DFT results

When PtPd<sub>3</sub>Se<sub>8</sub> (R-3, no. 148) is calculated with LDA+SOC (remark: doubtful: it includes the strain energy of another functional's geometry), the energy of formation is -0.3 eV/atom.
We ran optB86b-vdW on SnSr<sub>2</sub>I<sub>6</sub> (C2/m, no. 12) (remark: doubtful: it includes the strain energy of another functional's geometry) and found that its energy of formation is -1.7 eV/atom.
When CsRbTc2F12 (R-3m) is calculated with PET-MAD-S 1.6 (machine-learned potential), the energy of formation is -2.5 eV/atom.
We ran HSE06 on Sn<sub>3</sub>AuNi (P2<sub>1</sub>/c, no. 14) (remark: doubtful: it includes the strain energy of another functional's geometry) and found that its energy of formation is -0.1 eV/atom.
We ran WC on Y<sub>5</sub>LaAsP<sub>5</sub> (P1, no. 1) (remark: doubtful: it includes the strain energy of another functional's geometry) and found that its energy of formation is -1.7 eV/atom.
We ran r2SCAN on Ag2Au2GeSb3 (P4/mmm) and found that its energy of formation is 0.2 eV/atom.
When SnMn<sub>2</sub>Mg<sub>3</sub>Br<sub>18</sub> (P-1, no. 2) is calculated with PBEsol (remark: doubtful: it relaxed to a cell whose proportions differ from the given one's by over 8%), the energy of formation is -1.0 eV/atom.
We ran PBEsol on Fe<sub>3</sub>W<sub>2</sub>Si (P6<sub>3</sub>/mmc, no. 194) and found that its energy of formation is -0.3 eV/atom.
We ran MACE-MPA-0 (machine-learned potential) on RuSrGe<sub>3</sub> (P6<sub>3</sub>/mmc, no. 194) and found that its energy of formation is -0.4 eV/atom.
When AlIn<sub>2</sub>La<sub>6</sub> (P-62m, no. 189) is calculated with PET-MAD-S 1.6 (machine-learned potential), the energy of formation is -0.4 eV/atom.
We ran mBEEF on Pt<sub>2</sub>ScSi (Cmcm, no. 63) (remark: doubtful: it includes the strain energy of another functional's geometry) and found that its energy of formation is -1.2 eV/atom.
When SnNiMn (F-43m, no. 216) is calculated with MS-B86bl (remark: doubtful: it includes the strain energy of another functional's geometry), the energy of formation is -0.2 eV/atom.
We ran PET-OMat-S (machine-learned potential) on SnSiBi2Te6 (P31m) (remark: doubtful: it includes the strain energy of another functional's geometry) and found that its energy of formation is -0.2 eV/atom.
When Cs2MgCrH6 (P-3m1) is calculated with r2SCAN, the energy of formation is -0.3 eV/atom.
We ran PBEsol on V3Ru (Fm-3m) and found that its energy of formation is -0.3 eV/atom.
We ran r²SCAN+D3(BJ) on a 2D slab of GaIn<sub>3</sub>Se<sub>3</sub>S (Pm, no. 6) (1-layer) and found that its energy of formation is -0.6 eV/atom.
When Ag12InSn2 (I4/m) is calculated with PET-OMat-S (machine-learned potential), the energy of formation is 0.0 eV/atom.
We ran PBEsol on InCs<sub>2</sub>Br<sub>4</sub>Cl (I4mm, no. 107) and found that its energy of formation is -1.5 eV/atom.
When corundum-type titanium(III) oxide (R-3c, no. 167) is calculated with r2SCAN, the energy of formation is -3.2 eV/atom. When it is measured, the formation enthalpy is -1570 kJ/mol (298 K).
We ran MACE-MPA-0 (machine-learned potential) on Tl<sub>2</sub>SeCl<sub>2</sub>Br<sub>4</sub> (I4/m, no. 87) and found that its energy of formation is -0.7 eV/atom.
When IrV<sub>3</sub> (Fm-3m, no. 225) is calculated with vdW-DF-cx (remark: doubtful: it includes the strain energy of another functional's geometry), the energy of formation is -0.4 eV/atom.
When Pt<sub>3</sub>W<sub>2</sub>ReHf<sub>6</sub> (Cmmm, no. 65) is calculated with HSE06, the energy of formation is -0.7 eV/atom.
When Heusler AlPd<sub>2</sub>Sc is calculated with r²SCAN-L (remark: doubtful: it includes the strain energy of another functional's geometry), the energy of formation is -0.9 eV/atom.
We ran PBEsol on Ni<sub>2</sub>PdCo<sub>2</sub> (R-3m, no. 166) and found that its energy of formation is 0.1 eV/atom.
We ran WC on ordered Sb<sub>2</sub>Se<sub>0.5</sub>Te<sub>2.5</sub> (Imm2, no. 44) (remark: doubtful: it includes the strain energy of another functional's geometry) and found that its energy of formation is 0.0 eV/atom.
We ran r²SCAN-L on a 2D slab of ordered WSe<sub>0.5</sub>Te<sub>1.5</sub> (Pm, no. 6) (1-layer) (remark: doubtful: it includes the strain energy of another functional's geometry) and found that its energy of formation is -0.2 eV/atom.
We ran PBEsol on hafnium(IV) nitride (Hf<sub>3</sub>N<sub>4</sub>) (Pnma, no. 62) and found that its energy of formation is -1.7 eV/atom.
When AuIr<sub>2</sub>Y<sub>3</sub>Mg<sub>3</sub> (P-62m, no. 189) is calculated with HSE06 (remark: doubtful: it includes the strain energy of another functional's geometry), the energy of formation is -0.7 eV/atom.
We ran LDA on LiTl2GaF6 (P-3m1) (remark: doubtful: it includes the strain energy of another functional's geometry) and found that its energy of formation is -2.6 eV/atom.
We ran PET-MAD-S 1.6 (machine-learned potential) on SnMgP (R-3m, no. 166) and found that its energy of formation is -0.4 eV/atom.
We ran rev-vdW-DF2 on In2AlN2As (Imm2) (remark: doubtful: it includes the strain energy of another functional's geometry) and found that its energy of formation is -0.3 eV/atom.
When NiLa<sub>2</sub> (C2/m, no. 12) is calculated with PBEsol, the energy of formation is -0.2 eV/atom.